Simulation summary

formula & space group & system & functional & remark & result \\
\hline
La3Sn4 & Cmcm & - & PBEsol & - & bulk modulus K 60 GPa \\
Cd$_3$BeSe$_4$ & I-42m, no. 121 & - & r2SCAN & - & V/N 25.4 Å3/atom \\
Ta$_5$W$_4$ & I4/mmm, no. 139 & - & r2SCAN & 61% if the elements aren't told apart & area fraction of the dominant facet family in the Wulff shape 36.9 % \\
Sc3UN4 & I4/mmm & - & r2SCAN & - & V/N 12.3 Å3/atom \\
YMoC$_2$ & Pnma, no. 62 & - & PBEsol & - & shear modulus G 114 GPa; elastic modulus (E) 290 GPa \\
Y$_5$Ge$_2$Sb$_2$(100) surface & Cmce, no. 64 & - & r2SCAN+rVV10 & - & workfunction 4.18 eV \\
Li$_4$Sn$_3$O$_8$ & P4$_1$32, no. 213 & - & r2SCAN & - & ρ$_{calc}$ 5.24 g/cm³; energy above the lowest-energy combination of other phases 48 meV atom⁻¹; cohesive energy (E$_{coh}$) 4.56 eV/atom \\
Bi$_2$GeO$_5$ & Cmc2$_1$, no. 36 & - & HSE06 & - & heat of formation -1.38 eV/atom \\
K$_3$Mn$_2$O$_8$ & R-3m, no. 166 & - & r2SCAN & the magnetic order is undecided & largest site-resolved magnetic moment 0.42 Bohr magnetons; volume magnetization μ$_{0M}$ 0.06 T; energy by which FM order is favored over the best competing order 3 meV per magnetic atom \\
Hf$_2$Zr$_3$N$_4$(010) surface & C2/m, no. 12 & - & r2SCAN & - & surface energy per unit area 1.61 J/m2 \\
GdBiSe$_3$ & Pnma, no. 62 & - & HSE06 & - & calculated minimum direct band gap 2.04 eV; calculated band gap with SOC 1.32 eV \\
BiTiNbO$_6$(010) surface & Pna2$_1$, no. 33 & - & r2SCAN & - & surface energy per unit area 0.77 J/m2 \\
CaTiPd$_6$(112) surface & P4/mmm, no. 123 & - & r2SCAN & - & workfunction 4.18 eV \\
Co$_{10}$AlB$_3$ & Fm-3m, no. 225 & - & r2SCAN & - & V/N 9.9 Å3/atom \\
Gd$_2$CF$_2$(0001) surface & P-3m1, no. 164 & - & r2SCAN & - & surface energy per unit area 0.35 J/m2 \\
GaAsO$_2$ & P6$_3$/mmc, no. 194 & - & r2SCAN & - & ρ$_{calc}$ 6.11 g/cm³; energy above the lowest-energy combination of other phases 194 meV atom⁻¹; cohesive energy (E$_{coh}$) 4.22 eV/atom; density of states at the Fermi energy 0.11 per eV per atom \\
ScTiAs & I4/mmm & no spin & r2SCAN & - & heat of formation -1.10 eV/atom \\
Ti$_6$Tl$_2$O & I4/mmm, no. 139 & - & r2SCAN & - & largest site-resolved magnetic moment 0.68 Bohr magnetons; volume magnetization μ$_{0M}$ 0.00 T; magnitude of the spin polarization at the Fermi level 0.00 %; energy by which FM order is favored over the best competing order -52 meV per magnetic atom \\
Ca2GeO4 & I41/acd & - & r2SCAN & - & calculated band gap 4.15 eV \\
Ba$_7$HfTa$_8$O$_{16}$N$_8$(101) surface & Pmm2, no. 25 & - & r2SCAN & - & surface energy per unit area 1.20 J/m2 \\
TlSb$_{15}$Br$_{48}$(001) surface & Cm, no. 8 & - & r2SCAN+rVV10 & - & surface energy per unit area 0.13 J/m2 \\
Ti$_6$CO$_2$ & P-31m, no. 162 & - & r2SCAN & - & net magnetization 0.00 μB/atom \\
NaAuGe & Imm2, no. 44 & - & r2SCAN & - & heat of formation -0.34 eV/atom \\
Ca$_6$ThO$_8$(311) surface & Fm-3m, no. 225 & - & r2SCAN & - & surface energy per unit area 0.96 J/m2 \\